Simulation summary

| crystal | symmetry | system | functional | remark | result |
|---|---|---|---|---|---|
| ordered Ge1.5Si1.5N4 | Pm, #6 | biaxial ε∥ = -2%, (001) plane | HSE06@PBE | - | theoretical smallest direct gap 4.662 eV |
| BaSrRu2O6 | Amm2, #38 | ε_[100] = +2%, uniaxial | DFT (PBE) | - | volume 13.0 Å³/atom |
| Sr3SO6 | - | ultrathin sheet | DFT-LDA | - | ionization energy 4.56 eV |
| TaMoS3Se | P-3m1, #164 | - | optB88-vdW | doubtful: it includes the strain energy of another functional's geometry | energy of formation -1.02 eV/atom |